{"formula": "CaSO4", "sg": "I41/a", "case": "In substituting for Ca (InCa), substituted fraction x = 1/8", "xc": "r²SCAN+D3(BJ)", "substitution energy [eV]": 6.34}
{"formula": "intermetallic Ag3In", "sg": "C2/m", "case": "Cd substituting for In (CdIn), substituted fraction x = 1/8", "xc": "HSE06", "substitution energy [eV]": -0.02}
{"formula": "intermetallic Ca4Cu", "sg": "P-1", "case": "Ag substituting for Cu (AgCu), substituted fraction x = 1/6", "xc": "r²SCAN", "substitution energy [eV]": -0.47}
{"formula": "HfRhNi2", "sg": "P4/mmm", "case": "Co substituting for Rh, 1 in 8", "xc": "SevenNet-l3i5 (machine-learned potential)", "substitution energy [eV]": 0.85}
{"formula": "Zr3IrRhAuZn3", "sg": "P3", "case": "Al substituting for Zn, 1 in 9", "xc": "LDA", "remark": "doubtful: it includes the strain energy of another functional's geometry", "substitution energy [eV]": -0.69}
{"formula": "Au5Ag", "sg": "P4/mmm", "case": "Mg substituting for Ag, 1 in 4", "xc": "HSE06", "substitution energy [eV]": -1.24}
{"formula": "intermetallic La2Pd2Pb", "sg": "P4/mbm", "case": "Al substituting for Pb (AlPb), substituted fraction x = 1/6", "xc": "PBEsol", "substitution energy [eV]": 0.40}
{"formula": "molybdenum carbide (Mo2C)", "sg": "P-31m", "case": "B substituting for C (BC) (site 1 of 2), substituted fraction x = 1/9", "xc": "BEEF-vdW", "remark": "doubtful: it includes the strain energy of another functional's geometry", "substitution energy [eV]": 0.11}
{"formula": "Al4GaP2As3", "sg": "Cm", "case": "In substituting for Al (InAl) (site 3 of 4), substituted fraction x = 1/12", "xc": "HSE06", "remark": "doubtful: it includes the strain energy of another functional's geometry", "substitution energy [eV]": 0.71}
{"formula": "stibnite Sb2S3", "sg": "Pnma", "case": "W substituting for Sb (WSb) (5-fold site), substituted fraction x = 1/16", "xc": "HSE06", "remark": "doubtful: it includes the strain energy of another functional's geometry", "substitution energy [eV]": 0.91}
{"formula": "intermetallic Mg3Pt4Zn", "sg": "C2/m", "case": "In substituting for Mg (InMg) (next to 8 Pt and 4 Zn), substituted fraction x = 1/12", "xc": "PET-MAD-S 1.6 (machine-learned potential)", "substitution energy [eV]": 0.95}
{"formula": "magnesium mercury tin phosphide (MgHgSn2P4)", "sg": "I-4", "case": "As substituting for P (AsP), substituted fraction x = 1/16", "xc": "vdW-DF-cx", "remark": "doubtful: it includes the strain energy of another functional's geometry", "substitution energy [eV]": 0.00}
{"formula": "intermetallic CoPtNi2", "sg": "P4mm", "case": "Ir substituting for Pt (IrPt), substituted fraction x = 1/8", "xc": "PBEsol", "substitution energy [eV]": 0.38}
{"formula": "chromium nitride (CrN2)", "sg": "P63/mmc", "case": "vanadium substituting for Cr, substituted fraction x = 1/18", "xc": "r²SCAN", "remark": "doubtful", "substitution energy [eV]": -0.83}
{"formula": "ZnBaP2O7", "sg": "P-1", "case": "Lu substituting for Ba (LuBa), substituted fraction x = 1/4", "xc": "MACE-MPA-0 (machine-learned potential)", "substitution energy [eV]": 0.40}
{"formula": "gallium aluminum arsenide (Ga3AlAs4)", "sg": "P3m1", "case": "Si substituting for As (SiAs) (site 1 of 4), substituted fraction x = 1/16", "xc": "PET-OMat-S+D3(BJ) (machine-learned potential)", "substitution energy [eV]": 1.04}
{"formula": "wurtzite AlN", "sg": "P63mc", "case": "Nb substituting for Al (NbAl), substituted fraction x = 1/24", "xc": "HSE06", "remark": "doubtful: it includes the strain energy of another functional's geometry", "substitution energy [eV]": 3.81}
{"formula": "intermetallic ScAg5", "sg": "P4/mmm", "case": "Au substituting for Ag (AuAg) (next to 10 Ag), substituted fraction x = 1/20", "xc": "r²SCAN+SOC", "remark": "doubtful: it includes the strain energy of another functional's geometry", "substitution energy [eV]": -0.21}
{"formula": "intermetallic BaSrZnAl", "sg": "R3m", "case": "K substituting for Sr (KSr), substituted fraction x = 1/7", "xc": "PET-MAD-S 1.6 (machine-learned potential)", "substitution energy [eV]": 0.83}
{"formula": "barium tungsten nitride (BaWN3)", "sg": "P1", "case": "S substituting for N (SN) (site 5 of 6), substituted fraction x = 1/18", "xc": "HSE06", "remark": "doubtful: it includes the strain energy of another functional's geometry", "substitution energy [eV]": 0.31}
{"formula": "GeGa2O4", "sg": "Ama2", "case": "Al substituting for Ga (AlGa), substituted fraction x = 1/12", "xc": "PBEsol", "substitution energy [eV]": -2.75}
{"formula": "BaTeO4", "sg": "P21/c", "case": "Se substituting for O (SeO) (site 3 of 4), substituted fraction x = 1/32", "xc": "r²SCAN+D3(BJ)-ATM", "remark": "doubtful: it includes the strain energy of another functional's geometry", "substitution energy [eV]": 3.26}
{"formula": "tantalum tungsten molybdenum selenide (Ta2WMoSe8)", "sg": "P-6m2", "case": "P substituting for Se (PSe) (site 2 of 4), substituted fraction x = 1/32", "xc": "MACE-MPA-0 (machine-learned potential)", "remark": "doubtful: it includes the strain energy of another functional's geometry", "substitution energy [eV]": 1.01}
{"formula": "titanium osmium ruthenium silicide (TiOsRuSi)", "sg": "F-43m", "case": "B substituting for Si (BSi), substituted fraction x = 1/8", "xc": "BEEF-vdW", "substitution energy [eV]": 2.72}